Calculated properties

With DFT (r2SCAN), we obtain for the neutral Cl$_{\mathrm{i}}$ defect in Fr$_2$TaSCl$_5$ in I4mm, tetragonal (cell size N$_{atoms}$ = 36) a maximum host-atom displacement of 0.259 Å. Calculations on a (100) slab of In$_4$SbTe$_3$ in I4/mmm, tetragonal (15.3 Å thick layer) with DFT-LDA (remark: doubtful: it includes the strain energy of another functional's geometry) yield a surface energy per unit area of 0.41 J m⁻². Calculations on the neutral Si$_{\mathrm{Ni}}$ defect (next to 1 Si and 7 V) in V$_3$CoNi$_2$Si$_3$ in P3m1, trigonal (cell size N$_{atoms}$ = 36) with hybrid DFT (HSE06) yield a density of states within about 0.4 eV of the Fermi energy of 0.424 states/eV per atom. Calculations on V substituting for Sn in SnPtO4 in P2/m (1 in 4) with DFT (r2SCAN) yield a ΔE$_{sub}$ of -2.37 eV. Calculations on La$_3$Y$_6$In$_9$BiTe$_{17}$ in P1, triclinic with AM05 yield a calculated energy gap between occupied and unoccupied states of 0.000 eV. Calculations on the Cu$_{\mathrm{Ni}}$ defect in BaNi$_2$Al$_9$ in P6/mmm, hexagonal (1 out of 4) with rev-vdW-DF2 yield a density of states within about 0.4 eV of the Fermi energy of 0.372 states/eV per atom. With hybrid DFT (HSE06), we obtain for the neutral H$_{\mathrm{i}}$ defect in Nb$_3$C$_2$ in R$\bar{3}$c, rhombohedral (C-rich limit, 40-atom supercell) (remark: doubtful: it includes the strain energy of another functional's geometry) a formation enthalpy of -0.23 eV. With WC, we obtain for the neutral V$_{\mathrm{Se}}$ defect (3-fold site) in a sheet of Bi$_2$SSe$_2$ (cell size N$_{atoms}$ = 35) (remark: doubtful) a valence band maximum below the vacuum level of 5.66 eV. With BEEF-vdW, we obtain for a (100) slab of ZrPd$_2$Al$_5$ in I4/mmm, tetragonal (4.1 Å thick layer) (remark: doubtful: it includes the strain energy of another functional's geometry) a surface energy per unit area of 1.65 J m⁻². With PBEsol+DMFT, we obtain for Zr substituting for Mn in MnB in Cmcm (1 in 12) a largest persistent d-electron local moment in the paramagnet of 1.584 Bohr magnetons and a highest instantaneous on-site magnetic moment of the d electrons of 2.405 Bohr magnetons. Calculations on a thin (100)-oriented layer of Y$_5$P$_4$S (t$_{film}$ ≈ 9 Å, surface ∥ parent {310}_cubic, outermost Y → Sc) with DFT (r2SCAN) yield a density of states within about 0.2 eV of the Fermi energy of 0.251 states/eV per atom. With DFT (r2SCAN), we obtain for MgPb$_3$S$_4$ in R$\bar{3}$m, rhombohedral an atomic volume of 24.4 Å^3/atom.